- Si(111) surface with each topmost Si atom bonded to one H atom, etch step (*Si)2SiI2 + HI(g) → (*Si)SiI3 + *SiH (HI breaking the Si-Si back bond; once the site has reacted with 1 HI), 1.15 nm² surface cell: HSE06-D3(BJ)//r2SCAN+rVV10 (remark: not checked against measurements) energy change on adsorption of the intact reactant (negative if bound) -0.36 eV, energy of reaction from isolated reactants to product at the most favorable site sampled -0.29 eV
- hydroxylated α-Al₂O₃(0001) surface with 15.3 bridging OH groups per nm², band of the Al-O stretch of OH bonded to two Al (3 modes per cell) at the reacting site after the step O-H* + HfBr4 → O-HfBr3* + HBr, cell area 1.4 nm²: DFT-PBEsol (remark: the product may have lower forms) mean length of the bonds involved in the stretch 1.808 Å
- C on Ga's site with added H near the interface of Al2O3 on cation-terminated In0.5Ga0.5As(001), depth 2.9 Å in In₀.₅Ga₀.₅As from interface 1, upper cation-terminated In₀.₅Ga₀.₅As(001)/Al₂O₃ interface: DFT-r2SCAN (remark: one site in one model; includes a wider rearrangement of the stack; not checked against measurements) hydrogen binding energy (positive when bound, relative to the free atom) for a charge-conserving reaction at q = +1 2.71 eV
- bare β-Si3N4(0001), surface Si atom (bonded to 3 N, and to O of the adsorbate; 0.3 Å below the adsorbate-free surface's top heavy atom; Si-N 1.61 to 1.81 Å, Si-adsorbate O 1.78 Å) beside intact adsorbed CO2, coverage 0.67 per nm²: PBEsol ΔSCF on r2SCAN+rVV10 geometries (remark: its lab check passed, but had no case like this; the surface is metastable, as it has a lower form) Si 2p3/2 BE (vs. E_vac of the adsorbate-free surface, one-point calibration to experiment) 107.21 eV, binding energy offset of the silicon 2p3/2 photoemission peak from the substrate's own peak 0.49 eV
- CuAl2 (I4/mcm), K on Al's site, rich limits set by the pure elements or spontaneous vacancies, ignoring other compounds: PBEsol on r2SCAN geometries (remark: not checked against measurements) heat of solution of bulk potassium at the Cu-rich limit 2.37 eV, heat of solution of bulk potassium at the Al-rich limit 2.63 eV
- the reaction Ti(N(CH3)2)2(NH)Cl2* + H* → Ti(N(CH3)2)2(NH)Cl* + HCl* on N/Ti-terminated TiN(100): harmonic transition-state theory on optB88-vdW//rev-vdW-DF2 (remark: the same calculation in rev-vdW-DF2 missed its lab check on barriers; the path's real top is probably higher; only an estimate, as no saddle converged; a reactant or product has no intact minimum) log₁₀(k1/s⁻¹), forward step, per site with θ = 1 for each adsorbed reactant, T = 200 °C -9.8, log₁₀(k1/s⁻¹), forward step, per site with θ = 1 for each adsorbed reactant, T = 300 °C -5.7, log₁₀(k1/s⁻¹), forward step, per site with θ = 1 for each adsorbed reactant, T = 400 °C -2.8
- the reaction SiH3SiHSiH2* → SiH2SiH* + SiH3* on Co/Si-terminated CoSi2(110): harmonic transition-state theory on RPBE//rev-vdW-DF2 (remark: the saddle is mainly another motion than the bond's breaking) 200 °C forward rate constant, log10(k/s⁻¹) 11.1, 300 °C forward rate constant, log10(k/s⁻¹) 11.3, 400 °C forward rate constant, log10(k/s⁻¹) 11.4, 300 °C reverse rate constant per site at unit coverages, log10(k/s⁻¹) 5.0
- HCOOH* → COOH* + H* on Rh(211) at a MeCp precoverage of 1.7 nm⁻², surface cell area 1.78 nm²: RPBE//rev-vdW-DF2 (remark: not checked against measurements; the layer has a lower arrangement that the search missed) reaction energy at infinite separation of the adsorbed species -0.89 eV
- bare (100)-oriented MgO surface, ordered monolayer of the amine C12H27N (R-NH2 → RNH2*, R = dodecyl), areal density 3.25 nm⁻², 2-molecule supercell: optB88-vdW on rev-vdW-DF2 geometries (remark: not checked against measurements) ΔE_rxn per molecule (vs uncoated surface + gas, negative if favourable) -2.00 eV
- wz-GaN:Sr,Hf with 25% Sr and 25% Hf as percentages of all cation sites, unstressed, one Ga₂₄Sr₁₂Hf₁₂N₄₈ SQS, uniform polarity inversion across the flat-layer hexagonal state: DFT-PBEsol (remark: the same calculation in r2SCAN+rVV10 missed its lab check; real films switch at far lower fields) intrinsic coercive field from the maximum slope of the switching path, forward 26.0 MV/cm, intrinsic coercive field from the maximum slope of the switching path, backward 19.9 MV/cm
- rutile GeO₂, molybdenum substitutional on germanium, charge +1, spin 1/2, about D2h symmetry, nucleus: O with 3 Ge at 1.88 to 1.92 Å, 3.45 Å from the atom with the most spin, mean of 4 alike: r2SCAN on HSE06 geometries electric quadrupole interaction constant eQV_zz/h of O-17 7.95 MHz, net spin within the atom's Voronoi cell 0.006 electrons
- N vacancy with added Cl near the Al₂O₃/Al₀.₂₅Ga₀.₇₅N(0001) interface, 1.5 Å deep in Al₀.₂₅Ga₀.₇₅N, interface 1, Ga-face (0001) Al₀.₂₅Ga₀.₇₅N/Al₂O₃: DFT-HSE06 (remark: one site in one model; shallow levels aren't counted) stable charge state at the VBM of Al₀.₂₅Ga₀.₇₅N 2 e, most stable defect charge when the Fermi energy is at the bottom of the Al₀.₂₅Ga₀.₇₅N conduction band 0.00 e
- amorphous phase of In-Ga-Zn-O with 3:1:1 cation stoichiometry, Ga atom (bonded to 4 O; 3.72 Å from the defect) at interstitial H (charge -1; as a hydroxyl; nearest metals Ga at 2.4 Å, In at 2.5 Å, In at 2.6 Å, Ga at 2.9 Å and In at 3.1 Å): HSE06 on r2SCAN geometries (remark: such values missed their lab check; a learned potential made the glass; it may ionize in a larger cell; metals trap two of the electrons, and in HSE06 such forms are almost never as stable as charge +1; includes a lasting rearrangement of the glass) gallium-71 quadrupolar coupling C_Q -22.4 MHz
- zircon (ZrSiO₄), yttrium substitutional on zirconium adjacent to a nitrogen substitutional on oxygen, charge 0, spin 1, about Cs symmetry, nucleus: N with 1 Si at 1.78 Å, 1 Zr at 2.26 Å and 1 Y at 2.69 Å, part of the defect and with the most spin: r2SCAN on HSE06 geometries (remark: in a test radical the isotropic part was over 25% off the all-electron value) isotropic hyperfine parameter A_iso of ¹⁴N 43.8 MHz, nitrogen-14 anisotropic hyperfine parameter (A∥ − a)/2 -20.4 MHz
- rhombohedral Pb₂ZrTiO₆ (R3m, no. 160), manganese substitutional on titanium: r2SCAN with HSE06 band edges (remark: a charge may not be stable; less sure for a partly filled d or f shell; the host's gap is unsure; this method missed its lab check) (1−/0) level relative to the valence band maximum 2.21 eV, (1−/0) level's depth below the conduction band minimum 1.67 eV
- the reaction AlH(N(CH3)2)* → AlH* + N(CH3)2* on Al/Cu-terminated η2-CuAl(001) (axes b < c < a): optB88-vdW//rev-vdW-DF2 (remark: the same calculation in rev-vdW-DF2 missed its lab check) Ea from the adsorbed reactant 1.02 eV
- splitting of surface-bound MoO₂Br into surface-bound MoOBr and one oxygen adatom on the molybdenum/silicon-terminated (110) face of tetragonal MoSi₂: RPBE//rev-vdW-DF2 (remark: only an estimate, as no saddle converged) Ea from the adsorbed reactant 0.43 eV
- trigonal Pt₂Al₃ (P3̄m1, no. 164), free-standing [101̄0] nanowire (d = 0.75 nm), 20 atoms per unit cell, composition Al₁₂Pt₈, T = 300 K, transport along the wire axis: PBEsol + non-self-consistent spin-orbit coupling on rescaled r2SCAN geometries (remark: not checked against measurements; partly reconstructed from the ideal cut; a lower structure may have been missed; gapped, so only thermal carriers conduct and the value is very unsure) Sharvin conductance 0.847 G₀, ballistic electrical conductance divided by cross-section area 0.151 ×10¹⁵ S/m², ballistic conductance per unit area relative to bulk 0.317, CRTA conductivity divided by the bulk value at identical τ 0.0638
- α-cristobalite SiO₂(101) with a single-silanol density of 4.9 nm⁻², band of the bend of OH bonded to Si (the 2nd highest in wavenumber of 3 such; one mode per cell) at the reacting site before the step Mg-O-H* + HfCl4 → Mg-O-HfCl3* + HCl (earlier: MgCp2 binds at O-H and loses Cp as CpH, then H2O replaces the grafted group's Cp with OH, releasing CpH), cell area 1.6 nm²: r2SCAN+rVV10 (remark: such values missed their lab check in r2SCAN+rVV10; other bonds also changed, which the equation doesn't show) harmonic normal-mode frequency 993 cm^-1, harmonic frequency of the deuterated isotopologue (D replacing H) 776 cm^-1
- pristine anatase TiO₂(101), ligand transfer O* + CF4 → O-CF3* + F*, which hands F to a top Ti atom (originally bonded to 5 O), 1.55 nm² surface cell: r2SCAN+rVV10 bond length of the newly formed F–Ti bond in the product state 1.77 Å, bond length of the newly formed C–O bond in the product state 1.32 Å
- NiCl₂(101̄4) slab with one more NiCl₂ unit, reaction Ni* + 2 Cl* + 2 HI(g) → NiI2(g) + 2 HCl(g) at the added Ni atom (originally bonded to 4 Cl), 1.44 nm² surface cell: rev-vdW-DF2//r2SCAN+rVV10 (remark: r2SCAN+rVV10 missed its lab check on which materials etch; a lower magnetic state may exist) overall reaction energy per atom removed 0.50 eV
- amorphous In-Ga-Zn oxide (In:Ga:Zn = 5:1:6), O atom (bonded to 1 In and 3 Zn; 2.93 Å from the defect) at an O vacancy with one H 2.7 Å away (charge -1; as H on metal; the missing O was bonded to 1 In, 1 Ga and 1 Zn; the metals nearest to the vacant site are Ga at 1.6 Å, Zn at 1.7 Å, In at 2.3 Å, Zn at 3.2 Å and Zn at 3.7 Å): HSE06 on r2SCAN geometries (remark: such values missed their lab check; a learned potential made the glass; it may ionize in a larger cell; metals trap two of the electrons, and in HSE06 such forms are almost never as stable as charge +1) ¹⁷O NMR quadrupolar coupling parameter C_Q 1.37 MHz
- amorphous Al2SiO5, one Ne atom, at one cell's lowest site, centred 2.95 Å from the nearest atom of the undisturbed glass, closest contact Ne to O 2.98 Å: r2SCAN+rVV10 (remark: not checked against measurements; a learned potential made the glass; bonds of the glass change) solution energy E_sol (gas-phase reference, negative = bound) -0.15 eV, ZPE correction to the solution energy 0.01 eV
- hexagonal BN, boron vacancy, μ_tot(q = 0) = 1 μB, μ_tot(q = -1) = 2 μB: DFT-r2SCAN (remark: may be a broken-symmetry spin state; this method missed its lab check) (1−/0) level relative to the valence band maximum 1.05 eV, (1−/0) level's depth below the conduction band minimum 3.74 eV
- hydroxylated monoclinic-phase HfO₂(1̄11) at 2.3 terminal plus 2.3 bridging OH per nm², reaction O-H* + O-SiH3* → (O)2SiH2* + H2 (later ligand exchange; following O-H* + SiH3(NiPr2) → O-SiH3* + HNiPr2; the grafted Si is bonded to two O of the surface), 1.31 nm² supercell: r2SCAN+rVV10 ε_HOMO of the starting slab relative to the vacuum level -6.79 eV, lowest unoccupied orbital energy of the unreacted slab on the vacuum scale -2.40 eV, post-reaction HOMO level of the slab relative to E_vac (any gaseous by-product removed) -7.03 eV, lowest unoccupied eigenvalue of the final-state slab (E_vac = 0, any gas-phase product removed) -2.33 eV
- 4H-SiC (P6₃mc, no. 186), iridium substitutional on silicon, 4H polytype, charge -2, spin 3/2, on the hexagonal site of Si, about C3v symmetry, nucleus: Si with 4 C at 1.83 to 1.90 Å, 3.07 Å from the atom with the most spin, mean of 6 alike: PBEsol on HSE06 geometries net spin within the atom's Voronoi cell 0.051 electrons
- Ti substituting for one Mo atom in the first layer of the Mo(111) surface: RPBE on rescaled rev-vdW-DF2 geometries (remark: the same calculation in rev-vdW-DF2 missed its lab check on pure metals) E_sub (Ti replacing Mo, solid Ti and Mo as references) -0.72 eV, E_seg (vs. equivalent site 5.2 Å deep, negative when this site is preferred) -0.20 eV
- cubic MgZn₃Se₄ (P4̄3m, no. 215), hydrogen substitutional on selenium, chemically ordered alloy: DD-RSH-CAM shortest H–Zn bond length, q = +1 1.77 Å, off-centre displacement of the H atom at charge +1 0.80 Å, shortest H–Zn bond length, q = -1 1.65 Å, off-centre displacement of the H atom at charge -1 1.31 Å
- (0001) surface of AlN with three fluorine atoms for every four outermost aluminum atoms, surface Al atom (bonded to F and 3 N; 1.7 Å below the adsorbate-free surface's top heavy atom; one of 2 alike) beside intact adsorbed WF6, coverage 1.00 × 10¹⁴ cm⁻²: r2SCAN ΔSCF on r2SCAN+rVV10 geometries (remark: its lab check passed, but had no case like this; the slab has an unscreened polarization field; the slab's own field lowers the top's lines by roughly 0.55 eV against the substrate's; its calibration, in a metal, may not carry over; a bond of the surface opens) Al 2p3/2 BE (vs. E_vac of the adsorbate-free surface, one-point calibration to experiment) 79.70 eV
- rhombohedral Bi₂Te₃ (R3̄m, no. 166), erbium substitutional on bismuth: DFT-HSE06 shortest Er–Te bond length, q = 0 3.09 Å, off-centre displacement of the Er atom at charge 0 0.17 Å
- TiBr₄ adsorbed on the C₂H₅-precovered Al-terminated Al₃Ti(110) surface (5.7 C₂H₅/nm²), surface cell area 1.4 nm²: rev-vdW-DF2 r_max(Ti–Br), adsorbate-internal bonds 2.34 Å
- amorphous Ga-Zn oxide (Ga:Zn = 1:1), H atom (of a hydroxyl; nearest O at 0.981 and 1.77 Å; its O has Ga at 1.88 Å (which has 4 O), Zn at 1.94 Å (4 O)) at interstitial H (charge +1; as a hydroxyl; nearest metals Zn at 2.3 Å, Zn at 2.3 Å, Ga at 2.4 Å, Zn at 2.5 Å and Ga at 3.0 Å): HSE06 on r2SCAN geometries (remark: such values missed their lab check, which had only other elements; a learned potential made the glass) ²H QCC (C_Q) 0.236 MHz, ηQ 0.07